Calculated properties

LC-ωPBE-D3(BJ)/SMD//B3LYP-D4 with no outer waters and a literature proton hydration energy gives the aqueous equilibrium [Mg(OH)(H2O)5]⁺ ⇌ [Mg(OH)2(H2O)4] + H⁺ (remark: the same calculation in ωB97M-V/SMD missed its lab check; the method's mean absolute error on like measurements is 4.1 log units) a dissociation constant (pKa, 25 °C) of 18.4. transition-state theory on r2SCAN+rVV10 gives the reaction [C2H5O]* + HfCl4 → Cl* + [C2H5O]HfCl3 at a full inhibitor layer of ethanol (bound by EtOH + OH* → C2H5O* + H2O; 5.9 per nm²) on amorphous HfO2 with 6.7 OH/nm² (1.19 nm² supercell, gas pressure 10 Pa) (remark: not checked against measurements; from a constrained structure, not a true saddle; in the adsorbed product the ligand only bridges to the surface; one patch of a glass that a learned potential made; the top may be a constrained point on the way into the layer; with estimated vibrations) a log10(net TOF / s⁻¹) at 150 °C, without competing reactions of -0.8, a log10(net TOF / s⁻¹) at 250 °C, without competing reactions of -0.8 and a log10(net TOF / s⁻¹) at 350 °C, without competing reactions of -0.7.